Calculated properties

[DFT-PBE] InBAsBi (space group R3m), (11-20) surface, 4.1 Å thick: ionization energy = 4.72 eV
[DFT (LDA)] 4H-SnS2, 2D sheet, 1L: ionization energy = 6.91 eV; vs experimental value: SnS2 (P-3m1): ionisation energy 6.54 eV
[DFT-PBE] YScN2 (space group P4/mmm), (110) surface, 11.8 Å thick: ionization energy = 3.21 eV
[DFT-HSE06] ordered In0.25Ga0.5Sc0.25N (space group P3m1), (11-20) surface, 8.4 Å thick: ionization energy = 5.55 eV